Calculated properties

D023 hafnium trialuminide, (101) surface, top layer a half layer of Al, then Al, Al, Al and Hf and, on the other side, top layer a half layer of Al, then Al and Hf by r²SCAN → surface energy averaged over both terminations 1.84 J/m2, average of the principal surface stresses (mean of both faces, tension positive) 2.0 N/m
Mn3Al2Si3 (P-1), (001) surface, ending in half a plane of Si over Mn and Al and, on the other side, ending in half a plane of Si over Mn by r²SCAN → surface energy averaged over both terminations 1.79 J/m2, average of the principal surface stresses (mean of both faces, tension positive) 0.5 N/m